α-cristobalite SiO2(101) with single silanols (one OH per surface Si) at 4.9 per nm², reaction O-H* + SiH4 → O-SiH3* + H2 (first ligand exchange), periodic surface cell, 1.63 nm²; RPBE//r2SCAN+rVV10 (remark: r2SCAN+rVV10 missed its lab check on barriers); activation energy from the adsorbed state: 1.69 eV; ΔE‡ measured from the infinitely separated reactants: 1.81 eV; ΔE‡_rev (adsorbed products): 2.39 eV; overall energy barrier including desorption (largest rise from any state to a later one): 1.81 eV
4H-SiC, complex formed by hydrogen in an interstitial position and oxygen in an interstitial position, lowest-energy structure taken separately for each charge; hybrid DFT (HSE06) (remark: not checked against measurements); (-1/+1) defect level above the top of the valence band: 2.42 eV; pressure coefficient of the (+1/-1) transition level relative to the valence band maximum: 4 meV/GPa; d[EC − ε(+1/-1)]/dP: -2 meV/GPa
organosilicate glass (SiCOH) with one methyl group to three Si (modelled as Si30C10O55H30), one HCl molecule; r2SCAN on r2SCAN+rVV10 geometries (remark: not checked against measurements; the glass is a bond-switching model); median over 5 cells of the minimum solution energy (relative to the free gas, negative if bound): -0.24 eV
c-Si, complex formed by a substitutional antimony dopant and a silicon self-interstitial, charge 0, spin 1/2, about Cs symmetry, nucleus: Si with 3 Si at 2.30 to 2.34 Å and 1 Sb at 2.45 Å, part of the defect, 2.45 Å from the atom with the most spin; PBEsol on HSE06 geometries (remark: the isotropic part lacks core polarization); isotropic part of the ²⁹Si hyperfine tensor: 4.23 MHz; ²⁹Si anisotropic HFCC A_aniso (A∥ = A_iso + 2A_aniso): -0.95 MHz
gas-phase reaction AlMeCl2 + H2O → AlCl2(OH) + CH4; r2SCAN-D4//PBE0-D3(BJ) (remark: not checked against measurements); ΔH(298 K) of reaction: -126.9 kJ/mol
bare W(110), reaction Hf(NMe2)4 → Hf(NMe2)3* + NMe2* (Hf(NMe2)4 = tetrakis(dimethylamido)hafnium) at a full inhibitor layer of 1,3-diisopropylimidazol-2-ylidene (bound by IiPr → C9H15N2* + ½ H2; 1.3 per nm²), 1.48 nm² cell; r2SCAN+rVV10 (remark: not checked against measurements; from a constrained structure, not a true saddle; the top may be a constrained point on the way into the layer); transition-state level, with the zero of energy at the separated reactants: -0.57 eV; activation barrier from the adsorbed state: 0.54 eV; ΔE‡ shift of the TS level by the inhibitor (inhibited − uninhibited, best site on each): 3.01 eV
monoclinic HfO2, chromium atom occupying a hafnium lattice site, charge -2, spin 2, about C1 symmetry, nucleus: Hf with 7 O at 2.04 to 2.28 Å, 3.48 Å from the atom with the most spin, mean of 2 alike; hybrid DFT (HSE06) (remark: hardly checked against measurements for such a metal; the isotropic part lacks core polarization); ¹⁷⁷Hf isotropic hyperfine parameter a_iso: 1.53 MHz; dipolar ¹⁷⁷Hf hyperfine coupling constant T (A∥ = a_iso + 2T): 0.09 MHz
amorphous In-Ga oxide (In:Ga = 1:2), O atom (bonded to 3 Ga at 1.82 to 1.96 Å), defect-free, quenched sample 1; LAK on r2SCAN geometries (remark: such values missed their lab check; a learned potential made the glass); ¹⁷O QCC (C_Q): 4.37 MHz
initially clean α-MoO3(010) slab in which 7.0 oxygen atoms per nm² have each been exchanged for 2 F, reaction O(surface) + 2 HF(g) → 2 F(surface) + H2O(g), 1.29 nm^2 surface supercell; (RPA+rSE)@PBEsol//r2SCAN+rVV10 (remark: not checked against measurements; a rebuilt layer, which a real surface needn't reach; rSE may overbind here; the slab may be too thin); average ΔE of reaction over the coverage range from zero to the present coverage: -0.50 eV
the reaction CCN* → C2* + N* on Ru/Si-terminated CsCl-type RuSi(110); rev-vdW-DF2 (remark: not checked against measurements); ΔEr (each adsorbed species calculated separately): 0.51 eV
a-Ta2O5 (4.7 OH/nm²), reaction O-H* + Ru(EtCp)2 → O-Ru(EtCp)* + EtCpH (Ru(EtCp)2 = bis(ethylcyclopentadienyl)ruthenium) at a full inhibitor layer of bis(dimethylamino)dimethylsilane (bound by SiMe2(NMe2)2 + H* → SiC4H12N* + C2H7N; 3.1 per nm²), 1.27 nm² surface unit cell, gas-phase pressure of 10 Pa; transition-state theory on rev-vdW-DF2//r2SCAN+rVV10 (remark: not checked against measurements; from a constrained structure, not a true saddle; one patch of a glass that a learned potential made; the slab has a lower form; with estimated vibrations); log10 k_fwd (k_fwd in s⁻¹, adsorbed reactant) at 250 °C: -51.2
Zr4Al3 (space group P6/mmm), zirconium vacancy; DFT (PBEsol) (remark: the same calculation in r2SCAN missed its lab check on diffusion in compounds); activation energy for migration along [001]: 0.26 eV; Ea of diffusion along [001], formation energy included, stoichiometric material at 300 °C: 2.51 eV
the reaction RhH* + H* → Rh* + H2* on Si-terminated MnP-type RhSi(011) (axes b < a < c); rev-vdW-DF2 (remark: this method puts whole depositions too far uphill); ΔEr (each adsorbed species calculated separately): 0.70 eV
amorphous InGaZnO_x (In/Ga/Zn molar ratio 1/3/2), Zn atom (bonded to 4 O; to 5 O without the defect; 2.53 Å from the defect) at an O vacancy (charge 0; the missing O was bonded to 2 In, 1 Ga and 1 Zn; nearest metals In at 1.8 Å, In at 1.9 Å, Ga at 2.2 Å, Zn at 2.5 Å and Ga at 3.6 Å); LAK on r2SCAN geometries (remark: such values missed their lab check; a learned potential made the glass); ⁶⁷Zn NMR quadrupolar coupling parameter C_Q: 18.1 MHz
TiSi(210) slab with one Al atom substituted at the Ti site 0.4 Å below its Si/Ti-terminated surface, axes b < c < a; BEEF-vdW on rescaled rev-vdW-DF2 geometries (remark: the same calculation in rev-vdW-DF2 missed its lab check on pure metals); E_f(Al_Ti) with respect to solid Al and Ti: 1.16 eV; segregation energy ΔE_seg referenced to a like site 5.1 Å beneath the surface (negative values favour this site): -1.53 eV
gas-phase dissociation BMe2(PH3) → BMe2 + PH3; r2SCAN-D4//ωB97X-D3(BJ) (remark: not checked against measurements); D_0: 1.01 eV
Ta (space group Im-3m), randomly distributed B interstitials, concentration of 12.0 per 100 host sites, no thermal vibrations, isotropic average; r2SCAN + Kubo-Greenwood on PBEsol geometries (remark: not checked against measurements); ρ0: 65.2 micro-ohm cm; residual electrical resistivity normalized by defect concentration: 5.4 μΩ cm per % of sites
alpha-CaF2, hydrogen atom occupying a fluorine lattice site; hybrid DFT (HSE06); shortest H–F bond length, q = +2: 1.12 angstrom; H displacement from the ideal lattice site, charge state +2: 1.44 angstrom; shortest H–Ca bond length, q = -2: 2.40 angstrom; H displacement from the ideal lattice site, charge state -2: 2.15 angstrom
monoclinic (P21/c) HfO2 with Gd on 12.5% and Ti on 6.25% of cation sites and compensating vacancies on 3.12% of O sites, zero external stress, random alloy modelled by one Hf26Gd4Ti2O62 SQS; DFT (r2SCAN) (remark: not checked against measurements); minimum pseudocubic lattice parameter: 5.168 angstrom; middle pseudocubic lattice parameter: 5.217 angstrom; maximum pseudocubic lattice parameter: 5.303 angstrom
asymmetric 27.8° grain boundary (2 -8 7)/(-10 4 1) (Σ13) in CsCl-type NiAl; DFT (r2SCAN); excess volume divided by interface area, δV: 0.29 angstrom; min. Al-Al interatomic distance, d_min: 2.50 angstrom; d_min(Al-Ni): 2.29 angstrom; min. Ni-Ni interatomic distance, d_min: 2.37 angstrom
antipolar orthorhombic (Pbca) HfO2 with Zr on 50% of the cation sites, with the dopants filling adjacent cation planes in turn, normal to the polar phase's c axis, stress-free, Hf16Zr16O64 cell; DFT (r2SCAN); minimum pseudocubic lattice parameter: 5.025 angstrom; middle pseudocubic lattice parameter: 5.080 angstrom; maximum pseudocubic lattice parameter: 5.249 angstrom
ScHCl2(ads) on Al3Sc(111) with Al/Sc termination; rev-vdW-DF2; Sc–H bond distance in the adsorbate: 2.07 angstrom
gaseous SnH2(tBu), name: (tert-butyl)dihydridotin; r2SCAN-D4//ωB97X-D3(BJ) (remark: not checked against measurements); vertical IP: 7.59 eV; IE_ad: 6.93 eV; EA_vert: 1.17 eV; electron affinity (adiabatic): 1.80 eV; vertical electron detachment energy of the anion: 2.13 eV
wurtzite AlN with Mg on 25% of the cation sites and Zr on 25% of the cation sites, with the dopants filling adjacent basal planes in turn, stress-free, Al24Mg12Zr12N48 cell, single domain; hybrid DFT (HSE06) (remark: not checked against measurements); stress-form piezoelectric constant (e33): 1.56 C/m2; stress-form piezoelectric constant (e31): -0.52 C/m2; stress-form piezoelectric constant (e15): -0.43 C/m2; piezoelectric stress constant e31,f of a clamped thin film: -1.31 C/m2
ZnEt2 adsorbed on bare bixbyite In2O3(111), coverage 0.56 per nm², intact; ωB97M-V//r2SCAN+rVV10 (remark: not checked against measurements; at best metastable, as a reacted form is lower in r2SCAN+rVV10); E_slab+ads − E_slab − E_ads,free: -1.45 eV
amorphous InGaO_x (In/Ga = 3/1), In atom (bonded to 4 O; 3.44 Å from the defect) at an O vacancy holding one H (charge +1; as H on metal; the missing O was bonded to 3 In and 1 Ga; nearest metals Ga at 1.8 Å, In at 2.3 Å, In at 2.4 Å, In at 2.8 Å and In at 3.7 Å); HSE06 on r2SCAN geometries (remark: such values missed their lab check, which had only other elements; a learned potential made the glass); ¹¹⁵In C_Q: -290 MHz
adsorption structure of NH3 on unterminated cubic TaN(100), distorted, undissociated, 0.65 molecules/nm²; vdW-DF2 (remark: the thin slab distorts; the surface is metastable, as it has a lower form); shortest bond from adsorbate N to surface Ta: 2.34 angstrom
an isolated pair of neutral F and Na atoms, lowest electronic state found, relative to the separate atoms; scalar-relativistic r2SCAN (remark: not checked against measurements); energy relative to the separated atoms at R = 0.35 Å: 720.3 eV; energy relative to the separated atoms at R = 0.4 Å: 504.4 eV; energy relative to the separated atoms at R = 0.45 Å: 359.8 eV; energy relative to the separated atoms at R = 0.5 Å: 261.4 eV; energy relative to the separated atoms at R = 0.6 Å: 146.1 eV; energy relative to the separated atoms at R = 0.7 Å: 88.57 eV
a-Al2O3 (7.2 OH/nm²), reaction O-H* + MoO2Cl2 → O-MoO2Cl* + HCl at a full inhibitor layer of 1,2-ethanedithiol (bound by ethanedithiol + OH* → C2H5S2* + H2O; 2.7 per nm²), simulation cell cross-section 1.11 nm²; HSE06-D3(BJ)//r2SCAN+rVV10 (remark: not checked against measurements; one patch of a glass that a learned potential made; the slab has a lower form); transition-state level, with the zero of energy at the separated reactants: 0.61 eV; activation barrier from the adsorbed state: 1.93 eV; reaction energy with the products still adsorbed, referenced to the separated reactants: 0.30 eV; reaction energy from the separated reactants to the separated products: 0.21 eV
amorphous InGaZnO_x (In/Ga/Zn molar ratio 1/2/1), O atom (bonded to 2 Ga and 1 Zn; 3.64 Å from the defect) at interstitial H (charge -1; as H on metal; nearest metals Zn at 1.7 Å, Ga at 1.9 Å, Ga at 2.5 Å, Ga at 2.8 Å and Zn at 3.1 Å); DFT (r2SCAN) (remark: not checked against measurements; a learned potential made the glass; usually not the lowest form at this charge; includes a lasting rearrangement of the glass; without the cell's charged background, about 0.2 eV higher per unit of positive charge; with the core hole its sign may differ); O 1s binding energy shift without final-state effects, relative to the O average in the defect-free film: -0.19 eV; O 1s binding energy shift without final-state effects, relative to the same atom in the absence of the defect: -0.02 eV
B(SiH3)2(g) dissociating to B(SiH3)(g) and SiH3(g); r2SCAN-D4//ωB97X-D3(BJ) (remark: not checked against measurements; a structure keeps a stray imaginary mode); D_0: 3.39 eV
amorphous InGaZnO_x (In/Ga/Zn molar ratio 3/1/2), In atom (bonded to 6 O; 3.58 Å from the defect) at an O vacancy holding two H (charge +2; as one H on metal and a hydroxyl; the missing O was bonded to 1 In, 1 Ga and 2 Zn; nearest metals Zn at 1.7 Å, Ga at 2.0 Å, Zn at 2.1 Å, In at 3.0 Å and Ga at 3.4 Å); HSE06 on r2SCAN geometries (remark: such values missed their lab check, which had only other elements; a learned potential made the glass; includes a lasting rearrangement of the glass; the sign means little, as η is near 1); ¹¹⁵In C_Q: 322 MHz